When In substituting for Si near the a-SiO₂/a-InGaZnO₄ interface (0.2 Å into the amorphous SiO2 from interface 1, at a site bonded to 4 O) is calculated with r²SCAN (remark: one site in one model; the same calculation in HSE06 missed its lab check), the 0/-1 CTL referenced to the VBM of amorphous InGaZnO₄ is 0.36 eV.